First-principles data

## amorphous SiO2 with 4.1 OH/nm², (1-ethyl-1,4-cyclohexadiene)(ethylbenzene)ruthenium adsorbed on a full inhibitor layer of butylphosphonic acid (bound by BuPO3H2 + OH* → PC4H10O3* + H2O; 3.4 per nm²), slab cell with a surface area of 1.45 nm²
transition-state theory on rev-vdW-DF2//r2SCAN+rVV10 results
remark: not checked against measurements; one patch of a glass that a learned potential made; the slab has a lower form; with estimated vibrations
Arrhenius desorption activation energy of the intact molecule at 250 °C: 0.64 eV
log10 of the rate constant for non-dissociative desorption in s⁻¹ at 150 °C: 11.4
log10 of the rate constant for non-dissociative desorption in s⁻¹ at 250 °C: 12.9

## bare W(110), trimethylaluminium adsorbed on a full inhibitor layer of butanethiol (bound by BuSH → C4H9* + S* + ½ H2; 2.7 per nm²), less one molecule per cell,, 1.48 nm² cell
transition-state theory on optB88-vdW//r2SCAN+rVV10 results
remark: not checked against measurements; with estimated vibrations
Arrhenius desorption activation energy of the intact molecule at 250 °C: 1.57 eV
log10 of the rate constant for non-dissociative desorption in s⁻¹ at 150 °C: 0.6
log10 of the rate constant for non-dissociative desorption in s⁻¹ at 250 °C: 4.2
log10 of the rate constant for non-dissociative desorption in s⁻¹ at 350 °C: 6.6

## amorphous Si3N4 with 4.3 NH2 and 4.3 NH per nm², (2,4-dimethylpentadienyl)(ethylcyclopentadienyl)ruthenium adsorbed, 1.16 nm² cell
transition-state theory on optB88-vdW//r2SCAN+rVV10 results
remark: not checked against measurements; one patch of a glass that a learned potential made; the slab has a lower form
Arrhenius desorption activation energy of the intact molecule at 250 °C: 1.01 eV
log10 of the rate constant for non-dissociative desorption in s⁻¹ at 150 °C: 6.1
log10 of the rate constant for non-dissociative desorption in s⁻¹ at 250 °C: 8.4
log10 of the rate constant for non-dissociative desorption in s⁻¹ at 350 °C: 9.9
log10 of the rate constant for non-dissociative desorption in s⁻¹ at 450 °C: 11.0